Simulation summary

We ran PBE+D3(BJ) on VTiS$_{4}$ (space group P$\bar{3}$m1, no. 164) ((0001)-plane biaxial strain: -1.6%) and found that its magnetic moment per atom is 0.08 Bohr magnetons per atom.